Calculations on the (001) surface of Cs3HF2 [Immm] (19.2 Å film) with r2SCAN meta-GGA yield an ionization energy of 2.99 eV. Calculations on the zircon-type ZrSiO4 (110) surface (4.7 Å film) with r2SCAN meta-GGA yield an ionization energy of 8.09 eV. With DFT (PBEsol), we obtain for the (001) surface of perovskite BaZrS3 [Pnma] (3.5 Å film) an ionization energy of 4.72 eV. Calculations on the (11-20) surface of InAlSb2 [R3m] (4.5 Å film) with r2SCAN meta-GGA yield an ionization energy of 5.17 eV. Calculations on an ultrathin sheet of In2SeS [Pm, no. 6] (1 layer) with PBE+D3 yield an ionization energy of 6.22 eV. Calculations on an ultrathin sheet of InLuAsCl with HSE06+D4 (remark: doubtful) yield an ionization energy of 5.17 eV. With DFT (PBEsol), we obtain for the (110) surface plane of magnesium tungsten oxide MgWO4 [I4_1/amd, no. 141] (7.1 Å film) an ionization energy of 7.21 eV. Calculations on the AlBN2 (11-20) surface [R3m, no. 160] (5.7 Å film) with DFT (PBE) yield an ionization energy of 5.30 eV. With HSE06@PBE, we obtain for the (11-20) surface plane of cadmium zinc selenide CdZnSe2 [R3m, no. 160] (6.2 Å film) an ionization energy of 6.25 eV. Calculations on a sheet of Bi2Sb4Se3Te6 [C2/m] (1 layer) with r2SCAN meta-GGA yield an ionization energy of 5.23 eV. Calculations on the AlIn2Sb2As (010) surface [Imm2, no. 44] (6.6 Å film) with DFT (PBEsol) yield an ionization energy of 4.78 eV. Calculations on the cristobalite-type GeO2 (100) surface [P4_12_12, no. 92] (5.0 Å film) with DFT (PBE) yield an ionization energy of 8.42 eV. Calculations on the Pb3S2Se (10-10) surface [P-3m1, no. 164] (7.3 Å film) with DFT (PBEsol) yield an ionization energy of 5.12 eV. With DFT-LDA, we obtain for an ultrathin sheet of SnSSe [P-3m1, no. 164] (2 layers) (remark: doubtful) an ionization energy of 6.40 eV. Calculations on the (010) surface plane of příbramite (CuSbSe2) [Pnma, no. 62] (10.1 Å film) with r2SCAN meta-GGA yield an ionization energy of 5.09 eV. When CuSbSe2 (Pnma) is measured, the ionisation energy is 4.88 eV (hydrazine solution-processed film). With DFT (PBEsol), we obtain for the SnSiC2 (11-20) surface [R3m, no. 160] (6.6 Å film) an ionization energy of 5.05 eV.